Simulation summary

ZnO, silver-gallium pair (Ag_{Zn}–Ga_{Zn}), charge +1, spin 1/2, about C1 symmetry, nucleus: Ag with 4 O at 2.08 to 2.43 Å, part of the defect and with the most spin / HSE06 (remark: transition-metal guests' couplings missed their lab check; the orbital term is left out, and may be large) / isotropic hyperfine coupling constant of ¹⁰⁷Ag: 81.3 MHz / silver-107 anisotropic hyperfine interaction parameter b (with A∥ = a + 2b): 28.1 MHz